First-principles data

Compound & Symmetry & Method & High-frequency dielectric constant \\
\hline
Be(BF4)F & Cc & DFT (r2SCAN) & 1.78 \\
Cs2PdI6 & I4/mmm & DFT (r2SCAN) & 8.34 \\